DFT results

Calculations on Co on Ti's site in rutile TiO2 (space group P42/mnm) (charge -1, spin 2, about D2h symmetry, nucleus: Co with 6 O at 1.97 to 2.01 Å, part of the defect and with the most spin) with DD-PBE0 on HSE06 geometries (remark: transition-metal guests' couplings missed their lab check; the ground state is unsure; the orbital term is left out, and may be large) yield a ⁵⁹Co Fermi contact coupling constant of -151 MHz and a ⁵⁹Co anisotropic HFCC T (A∥ = a_iso + 2T) of 45.3 MHz.

Calculations on the band of the bend of CH bonded to two C and Ru (the 6th highest in wavenumber of 6 such; 3 modes per cell) at the reacting site after the step Ru(EtCp)2 → C14H17Ru* + H* (Ru(EtCp)2 dissociates at a C-H bond of an ethyl's CH3) on Ir(111) + 1/4 ML O (fcc hollows, 2×2) (1.0 nm² per periodic cell) with r2SCAN+rVV10 (remark: such values missed their lab check in r2SCAN+rVV10; the product may have lower forms) yield an ω_harm (intensity-weighted mean) of 816 cm⁻¹ and a harmonic wavenumber after deuteration (H → D) of 642 cm⁻¹.

Calculations on Zr(CH3C(CH2)CH3)I3* -> ZrI3* + CH3C(CH2)CH3* on D023-ZrAl3(110), Al terminated with harmonic transition-state theory on r2SCAN+rVV10//rev-vdW-DF2 (remark: the same calculation in rev-vdW-DF2 missed its lab check on barriers; only an estimate, as no saddle converged) yield a log10 kf(200 °C) in s⁻¹ of 2.8, a log10 kf(300 °C) in s⁻¹ of 5.0, a log10 kf(400 °C) in s⁻¹ of 6.4 and a log10(k_rev/s⁻¹) at 300 °C, per site at unit coverages of 7.4.

Calculations on the reaction Ge-O + NH3 → Ge-NH2 + H-O of one molecule with one Ge-O bond in GeO2 with an amorphous structure (at one 1.76 Å bond picked as typical, with the attacked Ge bonded to O at 1.74, O at 1.75, O at 1.76 and O at 1.77 Å, and the leaving O to 2 Ge at an angle of 126° to the bond, with the molecule beside it, before it reacts) with r2SCAN+rVV10 (remark: a learned potential made the glass; other bonds change too) yield a Ge–O distance (attacked atom to leaving atom) of 1.74 Å, a distance of the molecule's nitrogen atom from the attacked germanium atom of 3.86 Å, a distance d(N–H) between the molecule's N and the H being transferred of 1.02 Å and a distance between the leaving O and the transferred H of 2.74 Å.

Calculations on the reaction Ta(CH3O)2(NH2)* → Ta(CH3OH)(CH3O)(NH)* on N-terminated ε-TaN(10-11) with rev-vdW-DF2 (remark: this method missed its lab check) yield a transition-state energy relative to the adsorbed reactant of 1.34 eV.

Calculations on P at a vacancy trap on the Al sublattice of AlMo3 (space group Pm-3n) (P coordination: 12 Mo, incl. E_f(V_Al) vs. elemental Al, P source: P2 gas) with PBEsol on rescaled r2SCAN geometries (remark: not checked against measurements) yield a heat of solution without zero-point correction of -1.26 eV and an impurity solution energy after r2SCAN zero-point correction of -1.24 eV.

Calculations on Te(O) in wurtzite ZnO (minimum-energy configuration at every charge state) with HSE06 (remark: not checked against measurements) yield an Ω_rel at q = 0 of 21.6 Å3, a slope of the defect formation energy versus biaxial strain in the (001) plane (tensile positive) for charge state 0 of -205 meV/% and a strain derivative of the defect formation energy under uniaxial tension along [100], charge state 0 of -58 meV/%.

With TASK on r2SCAN geometries, we obtain for heavily In-doped Si3Ge (P-4m2) with 3.12% substitution on the Ge sublattice (3.8×10²⁰ cm⁻³) (ordered alloy, neutral dopants in a periodic supercell, undoped r2SCAN lattice parameters, without SOC) (remark: not checked against measurements) a Fermi level position below the valence band maximum of 0.199 eV and a Fermi level position below the conduction band minimum of 0.848 eV.

With r2SCAN+rVV10 with HSE06 band edges, we obtain for Ba(Al) in Al4Sb3As (space group P-43m) (ordered phase of the alloy) (remark: this method missed its lab check) a highest stable charge state of 1 e and a lowest stable defect charge state of -1 e.

Calculations on Cd(i) in MoN (space group Pnma) with optB86b-vdW on r2SCAN geometries (remark: not checked against measurements; the perfect host can distort, which makes this less sure; it pushes an atom of Mo off its site) yield a dissolution energy of Cd, referenced to bulk Cd of 10.90 eV.

Calculations on P out-diffusion at the Pd(111) surface (P areal density 1.7 nm⁻², from the energetically preferred site 2.15–4.3 Å below the surface to that in the top 2.15 Å) with BEEF-vdW on rescaled rev-vdW-DF2 geometries (remark: not checked against measurements) yield an overall energy barrier without zero-point correction of 2.08 eV.

With r2SCAN, we obtain for interstitial C at the metastable form of the Σ5 (310)[001] symmetric tilt grain boundary in θ-CuAl2 (one solute atom per 0.91 nm²) (remark: not checked against measurements; a lower structure may exist; on the faces it's nearly two separate defects; the fracture surfaces are metastable) a solute-induced change in the work of separation per solute atom in the Rice-Wang model, lowest-energy site on either fracture surface (negative = embrittling) of -0.15 eV, a change in work of separation per unit area (solute at its most stable site on either fracture surface) of -0.03 J m-2 and a free-surface segregation energy ΔE_seg^FS in CuAl2, relative to the solute on an interstitial bulk site, for the most stable site on either fracture surface (negative = segregation favored) of -0.83 eV.

With rev-vdW-DF2, we obtain for the band of the O-H stretch of OH bonded to Hf (one mode per cell) at the reacting site before the step O-H* + MoF6 → O-MoF5* + HF on hydroxylated monoclinic HfO2(-111), with 2.3 terminal OH and 2.3 bridging OH per nm² (1.3 nm² cell) (remark: not checked against measurements; other bonds also changed, which the equation doesn't show) an IR intensity per cell from the dynamic dipole normal to the surface of 12 km/mol.

With HSE06 ΔSCF, we obtain for an O atom (bonded to 1 N at 1.31 Å and 1 Al at 1.80 Å with an angle of 125°; bonded to the added N; 2.8 Å into the amorphous Al2O3 from the interface) at an O vacancy with added N (charge +4; spin moment 1 μB; 1.5 Å into the amorphous Al2O3 from the interface) in a stack of amorphous InGaZnO4 with an amorphous Al2O3 overlayer (remark: atoms' shifts narrowly missed their lab check; one small model of the interface; the mean of any spin-split line; includes a wider rearrangement of the stack; an unsure alignment; atoms move off their sites) a ΔEB(O 1s) referenced to the average line position inside the a-Al2O3 layer without the defect of 2.22 eV.

With r2SCAN, we obtain for SiC(100) surface (space group F-43m) (19.6 Å slab, cut between atomic planes 1.09 Å apart, with Si outermost on one side and C on the other, reconstructed in a cell of 4.35 × 4.35 Å, on the side cut with C outermost, for the Si atom 1.32 Å below the outermost atom) (remark: may depend on the slab's thickness) a net Bader charge of 2.09 e and a shortest Si-C interatomic distance of 1.829 Å.

Calculations on the Zn(In)–F(i) center in bixbyite In2O3 (space group Ia-3) (charge -1, spin 1/2, on the In site with 6 O at a mean 2.18 Å, about C1 symmetry, nucleus: In with 1 F at 2.15 Å and 6 O at 2.15 to 2.28 Å, 2.2 Å from the atom with the most spin) with HSE06 yield a quadrupolar coupling constant CQ of ¹¹⁵In of -100 MHz, an EFG asymmetry parameter η of 0.87, a ∫(ρ↑ − ρ↓) dV over the atom's Voronoi cell of -0.004 electrons, a s contribution to the site's PAW-sphere spin magnetisation of -0.003 electrons and a p-projected spin magnetization within the atom's PAW sphere of -0.004 electrons.

Calculations on the reaction Sc* + F* + CH3SH(g) → Sc(SCH3)* + HF(g) at a top Sc atom (originally bonded to 5 F) on fivefold-coordinated site on ScF3(100) (1.62 nm² slab cell) with RPBE//r2SCAN+rVV10 (remark: not checked against measurements; includes a rearrangement of the surface) yield a ΔE_rxn for the ligand-uptake step of 0.96 eV.

With rev-vdW-DF2//r2SCAN+rVV10, we obtain for the reaction SnCl3* + H* → SnCl2* + HCl(g) (elimination from an adsorbed fragment; the group's Cl leaves with the other site's H) at the two atoms of one dimer (Ge-SnCl3 and Ge-H) on otherwise H-covered Ge(001)-2×1 (2.56 nm² cell) (remark: not checked against measurements; the path's product lies well above the lowest; the surface rearranged as it relaxed) an energy of reaction to the separated products of 1.66 eV, a reaction energy, final state = products on the surface before desorption of 1.47 eV and a ΔE_des of the gaseous product of 0.18 eV.

Calculations on heavily O-doped GaAlAs2 (P-4m2) with 3.12% substitution on the As sublattice (6.8×10²⁰ cm⁻³) (chemically ordered alloy, neutral supercell dopants, host r2SCAN lattice constants, m site symmetry, SOC neglected) with TASK on r2SCAN geometries (remark: not checked against measurements; another form is close in energy, and other methods may prefer it) yield a fraction of the conduction band edge state on oxygen of 0.5 % and an exchange splitting of the conduction band minimum (minority minus majority spin) of -0.067 eV.

With RPBE, we obtain for lateral Au diffusion within the coincidence-lattice interface of Cu(111) on Ti-terminated TiN(111) (4:3 surface unit cells, twist angle 30°, in-plane strain in TiN of -2.4% and -2.4%) (remark: the same calculation in r2SCAN missed its lab check; an idealized interface) an Arrhenius activation energy for diffusion along [-101], including any point-defect formation term of 1.31 eV and an Arrhenius activation energy for diffusion along [1-21], including any point-defect formation term of 1.31 eV.

With LAK on r2SCAN geometries, we obtain for an O atom (bonded to 1 In and 2 Zn; 2.69 Å from the defect) at interstitial H (charge -1; as H on metal; nearest metals In at 1.8 Å, In at 2.0 Å, Zn at 2.4 Å, Zn at 2.7 Å and In at 3.2 Å) in amorphous indium gallium zinc oxide with an atomic ratio of In:Ga:Zn = 2:1:2 (remark: such values missed their lab check; a learned potential made the glass; usually not the lowest form at this charge) a NQCC C_Q for ¹⁷O of -3.11 MHz.

With RPBE//rev-vdW-DF2, we obtain for scission of surface-bound Rh(CH2CHCH2)(CO) into surface-bound Rh(CH2CHCH2) and CO on Rh(100) (remark: this method puts whole depositions too far uphill) a ΔE of reaction with adsorbates at infinite separation of -0.15 eV.

With rev-vdW-DF2, we obtain for Mo(C6H6)2 on O-precovered Mo(321) (10.8 O/nm²) (slab cell with a surface area of 1.67 nm²) (remark: this method missed its lab check on clean surfaces; includes a transfer of charge that depends on the cell, and is probably overstated; an adsorbed state may be short-lived; it may split as it lands; an adsorbate's ring lies on the surface, and has nearly left its metal; it binds differently on the clean surface) a change in adsorption energy relative to the clean surface (positive = weaker binding) of 3.82 eV.

Calculations on an O atom (neighbours Zn at 1.89 Å (which has 3 O), Zn at 1.95 Å (4 O), Zn at 1.97 Å (5 O), In at 2.14 Å (5 O); 2.17 Å from the defect) at an O vacancy (charge 0; the missing O was bonded to 1 In and 3 Zn; nearest metals In at 1.7 Å, Zn at 1.8 Å, Zn at 2.1 Å, Zn at 2.5 Å and In at 3.3 Å) in amorphous In-Zn oxide (In:Zn = 1:3) with r2SCAN (remark: such values missed their lab check; a learned potential made the glass; it may ionize in a larger cell) yield a NQCC C_Q for ¹⁷O of -2.04 MHz and an EFG asymmetry parameter η of 0.45.